When monoclinic Zn2BiNbN4 (space group Pm) ((010) in-plane biaxial strain of +1.5%) is calculated with PET-OMAD-S (machine-learned potential), the energy relative to the unstrained cell is 4.372 meV/atom and the mean in-plane stress, positive in tension is 3.502 GPa.

When monoclinic ordered Mg0.375Zn0.625O (space group Pm) ((001) in-plane biaxial strain of +2%, no out-of-plane cell relaxation) is calculated with PBE, the energy relative to the unstrained cell is 7.954 meV/atom and the mean in-plane stress, positive in tension is 5.045 GPa.

When orthorhombic CuAlNBr (space group I212121) ((001) in-plane biaxial strain of -1.6%) is calculated with PET-MAD-S 1.6 (machine-learned potential), the energy relative to the unstrained cell is 5.436 meV/atom and the mean in-plane stress, positive in tension is -3.422 GPa.

When monoclinic Ga4PAsSb2 (space group Cm) ((001) in-plane biaxial strain of +1.6%, no out-of-plane cell relaxation) is calculated with PBEsol, the energy relative to the unstrained cell is 5.623 meV/atom and the mean in-plane stress, positive in tension is 2.166 GPa.